Simulation summary

scalar-relativistic r2SCAN predicts that an isolated pair of neutral P and Cu atoms (lowest electronic state found, spin-unrestricted) has a difference between the numbers of majority- and minority-spin electrons at 0.8 Å of 2, a difference between the numbers of majority- and minority-spin electrons at 0.9 Å of 2, a difference between the numbers of majority- and minority-spin electrons at 1 Å of 2, a difference between the numbers of majority- and minority-spin electrons at 1.1 Å of 2, a difference between the numbers of majority- and minority-spin electrons at 1.2 Å of 2 and a difference between the numbers of majority- and minority-spin electrons at 1.3 Å of 2.
DD-r2SCAN + one-dimensional multiphonon theory with HSE06 coupling predicts that a vacancy on the O sublattice in β-Ga2O3 (O site type: 4 × Ga at mean 2.01 Å, spin polarization 0 μB at q = +2 and 1 μB at q = +1, metastable minimum used for q = +1) (remark: one charge is never the lowest (negative U); from an extrapolated curve; near or past the s-wave limit, so it only shows fast capture; such values missed their lab check badly, and real capture can be far faster) has an electron capture cross section by direct multiphonon emission at 300 K for the defect in charge state +2 of 8.9e-12 cm².
harmonic transition-state theory on RPBE//rev-vdW-DF2 gives dissociation of adsorbed CH3CCH into CH3CC* and H* on Al-terminated RuAl(100) a log10 of the reverse reaction rate per site in s⁻¹ at unit coverages and 300 °C of 7.7 and a log10 of the reaction probability per incident gas molecule at 300 °C of -2.9.
PBE0-D3(BJ)/SMD//B3LYP-D4 gives the reaction in water of the OH⁻ anion with the silicon nitride model compound Si(NH2)3-NH2 to break the Si–N bond (3 extra explicit H2O, [etchant] = 1 M, associative pathway) (remark: this method missed its lab check; in ωB97M-V/SMD it lies below a neighboring minimum, so is no barrier from that side) a relative Gibbs energy of TS3 (Si-N scission and H transfer, 25 °C, separated reactants = 0) of 30.3 kJ/mol.
PBEsol + Boltzmann transport with a constant relaxation time gives Sb (Pm-3m) (at the r2SCAN equilibrium geometry) (remark: the same calculation in r2SCAN missed its lab check on Hall coefficients for a constant mean free path; without dispersion, so weakly bound layers or chains may lie too far apart; the lattice has imaginary phonons at 295 K in one or more functionals) a low-field ordinary Hall constant at 295 K (positive if hole-like) of 0.172 ×10⁻¹⁰ m³/C.
r2SCAN ΔSCF on HSE06 geometries predicts that a C atom (bonded to 1 O at 1.46 Å and 3 Si at 1.88 to 1.90 Å; 1.0 Å into the 4H-SiC from the interface at the C face (000-1) of 4H-SiC) in a stack of heterostructure of Al2O3 on 4H-SiC with (0001) substrate orientation (remark: atoms' shifts narrowly missed their lab check; one small model of the interface) has a ΔE_B(C 1s) referenced to the average line position inside the 4H-SiC layer of 1.70 eV.
r2SCAN+rVV10 gives La/Nb co-doped tetragonal HfO2 (P42/nmc) with 3.12% La and 3.12% Nb on the cation sites (zero pressure, one Hf30LaNbO64 SQS) (remark: not checked against measurements; the tetragonal cell is distorted, and is tetragonal only on average) a Hill-averaged bulk modulus of 202 GPa and a G_VRH of 71 GPa.
DFT-HSE06 predicts that Cu replacing Si in sinoite (Si2N2O) (charge +1, spin 2, about C1 symmetry, nucleus: Cu with 1 O at 1.78 Å and 3 N at 1.85 to 1.97 Å, part of the defect and with the most spin) (remark: not checked against measurements) has a ⁶³Cu quadrupole coupling constant C_Q of 68.3 MHz and an electric field gradient asymmetry parameter of 0.82.
a collision-limit estimate on PBE0-D3(BJ) with Lindemann falloff gives the gas-phase reaction TiCl4 → TiCl3 + Cl (remark: not checked against measurements) a log10(k_max / s⁻¹) at 300 °C in 100 Pa N2, with k_max an upper bound on the rate constant of -17.2.
DFT-r2SCAN predicts that F on N's site at the top of the slip by 1/2[1-10] on (110) in TiN (Fm-3m) (remark: not checked against measurements; the reference site may not be converged) has a segregation energy at the site closest to the fault plane (negative = bound) of -0.607 eV.
HSE06 on r2SCAN+rVV10 geometries gives a 4-layer stack of WSi2N4 in AbBcBbA BcCaCcB CaAbAaC AbBcBbA stacking (registry given bottom first, anions in caps) (remark: not checked against measurements) a CBM weight on layer 1 from the bottom of 0.00 %, a CBM weight on layer 2 from the bottom of 0.00 %, a CBM weight on layer 3 from the bottom of 0.00 % and a CBM weight on layer 4 from the bottom of 100 %.
rev-vdW-DF2 predicts that the decomposition of surface-bound SiCl2 to surface-bound SiCl and chlorine adatom on Ir(111) (remark: not checked against measurements) has a ΔE_r (each adsorbed species calculated separately) of -0.27 eV.
HSE06-D3(BJ)//r2SCAN+rVV10 gives the reaction H* + H* → H2(g) (recombinative desorption) at the two atoms of one dimer (Si-H and Si-H) on otherwise clean Si(001)-2x1 strained in plane by −1.5% (2.29 nm² slab cell) (remark: not checked against measurements) a ΔE to the non-interacting products (reaction energy) of 2.01 eV, an energy of reaction to the adsorbed products (desorption not included) of 1.90 eV and an energy needed to release the adsorbed product into the gas phase of 0.11 eV.
RPBE//rev-vdW-DF2 predicts that the dissociation of adsorbed NO into adsorbed N and O on Si-terminated Mo3Si(110) (remark: the saddle has no imaginary mode on a rigid slab) has a reaction barrier measured from the adsorbed reactant of 0.61 eV.
optB88-vdW//rev-vdW-DF2 gives CH3CH2C adsorbed on the Si-terminated TaSi2(10-12) surface (remark: the same calculation in rev-vdW-DF2 missed its lab check) a formation energy referenced to gas-phase CH4 and H2 of 1.79 eV.
HSE06 ΔSCF on r2SCAN+rVV10 geometries predicts that an N atom (in a molecule with no bond to the surface; bonded to 2 C and Si; accepting an H bond from O) of intact adsorbed SiMe3(NEt2) on amorphous SiO2 bearing 4.1 OH groups per square nanometer (adsorbed at a surface density of 0.69 × 10¹⁴ per cm²) (remark: its lab check passed, but had no case like this; one small patch, and a learned potential made the glass; the surface is metastable, as it has a lower form; at best metastable, as a reacted form is lower) has a binding energy E_b of the nitrogen 1s level with respect to the vacuum level of the surface without adsorbates (calibrated to one measured line) of 404.34 eV.